{"formula": "Na2Be3S4", "sg": "P-6m2, No. 187", "case": "+2.4% biaxial (0001) strain at constant perpendicular cell length", "xc": "PET-OMat-S (machine-learned potential)", "energy relative to the unstrained cell [meV/atom]": 10.72, "mean in-plane stress, positive in tension [GPa]": 3.320}
{"formula": "Cd2HgS3", "sg": "P3m1, No. 156", "case": "+2% equibiaxial strain in (0001)", "xc": "PBE", "energy relative to the unstrained cell [meV/atom]": 5.454, "mean in-plane stress, positive in tension [GPa]": 1.771}
{"formula": "ordered SnS0.2Te0.8", "sg": "I4/mmm, No. 139", "case": "+1% biaxial (001) strain at constant perpendicular cell length", "xc": "PET-OMAD-S (machine-learned potential)", "energy relative to the unstrained cell [meV/atom]": 2.191, "mean in-plane stress, positive in tension [GPa]": 1.169}
{"formula": "WSe3", "sg": "P4/ncc", "case": "-1.5% biaxial strain in the (001) plane, other dimensions held", "xc": "PBE+D3(BJ)", "energy relative to the unstrained cell [meV/atom]": 7.016, "mean in-plane stress, positive in tension [GPa]": -2.624}
{"formula": "β-SrSi2", "case": "under uniaxial strain of +2.4% in the [001] direction", "xc": "CHGNet 0.3.0 (machine-learned potential)", "energy relative to the unstrained cell [meV/atom]": 1.563, "uniaxial stress, positive in tension [GPa]": 0.939}
{"formula": "AgNbS3", "sg": "R3c, No. 161", "case": "under uniaxial strain of +3.6% in the [1-100] direction, other dimensions fixed", "xc": "MACE-MPA-0+D3(BJ) (machine-learned potential)", "energy relative to the unstrained cell [meV/atom]": -1.878, "uniaxial stress, positive in tension [GPa]": 3.869}
{"formula": "ordered Mg0.5Zn0.25Cd0.25O", "sg": "P-4m2, No. 115", "case": "under uniaxial strain of -2% in the [110] direction", "xc": "PET-OMat-S (machine-learned potential)", "energy relative to the unstrained cell [meV/atom]": 0.897, "uniaxial stress, positive in tension [GPa]": -1.073}
{"formula": "ordered Mg0.75Zn0.25O", "sg": "Pm-3m, No. 221", "case": "-1.6% equibiaxial strain in (001)", "xc": "PET-MAD-S 1.6 (machine-learned potential)", "energy relative to the unstrained cell [meV/atom]": 5.056, "mean in-plane stress, positive in tension [GPa]": -5.631}
{"formula": "HfTi2IrSi4", "sg": "Pm, No. 6", "case": "+2.4% equibiaxial strain in (001)", "xc": "MACE-MPA-0 (machine-learned potential)", "energy relative to the unstrained cell [meV/atom]": 9.067, "mean in-plane stress, positive in tension [GPa]": 3.910}
{"formula": "TiNb2MoCo8", "sg": "P-4m2, No. 115", "case": "+2% biaxial (100) strain at constant perpendicular cell length", "xc": "PET-OMat-S (machine-learned potential)", "energy relative to the unstrained cell [meV/atom]": 13.65, "mean in-plane stress, positive in tension [GPa]": 8.230}
{"formula": "BiSb", "sg": "R3m", "case": "+1.5% biaxial strain in the (11-20) plane", "xc": "PET-OMat-S (machine-learned potential)", "energy relative to the unstrained cell [meV/atom]": 3.289, "mean in-plane stress, positive in tension [GPa]": 1.036}
{"formula": "P", "case": "two-dimensional crystal, in-plane εxx = εyy = +1.6%", "xc": "revPBE", "energy relative to the unstrained cell [meV/atom]": 4.464, "mean in-plane stress, positive in tension [N/m]": 1.108}